wurtzite-derived Mg2PN3 by r2SCAN => calculated density 3.13 g/cm^3, ΔE vs. competing phases -244 meV/atom, cohesion energy 4.66 eV atom⁻¹
Ta2Se [P-3m1] by optB86b-vdW => total magnetic moment per atom 0.00 μ_B/atom
Pt3Fe2 [Fdd2], (100) surface plane by r2SCAN => r²SCAN adsorption energy E_ads of molecularly adsorbed H2S -0.84 eV
Al2Cd3Ge3O12 garnet by r2SCAN+rVV10 => total magnetic moment per atom 0.00 μ_B/atom
SrTl4Cl6 [R-3c] by r2SCAN+rVV10 => calculated density 5.48 g/cm^3, ΔE vs. competing phases 55 meV/atom, cohesion energy 3.38 eV atom⁻¹
CuPdLa [P-62m] by r2SCAN => atomic volume 20.9 Å^3/atom
Cs2SnSe3 [C2/m] by r2SCAN+rVV10 => formation energy from the elements -1.11 eV atom⁻¹
Ag16ScGa15Te8S24 [P1] by r2SCANh => atomic volume 23.7 Å^3/atom
VBi8Si7O28 [P1] by r2SCAN => atomic volume 14.0 Å^3/atom
IrMg2Si [P6_3/mmc] by r2SCAN => total magnetic moment per atom 0.00 μ_B/atom
Fe2Ba2O7 [R3m] by r2SCAN => calculated density 4.74 g/cm^3, ΔE vs. competing phases 377 meV/atom, cohesion energy 4.71 eV atom⁻¹, density of states at the Fermi level 0.30 per eV per atom
AlAgSiSe4 [I-4] by r2SCAN => r2SCAN-calculated ε_inf 5.85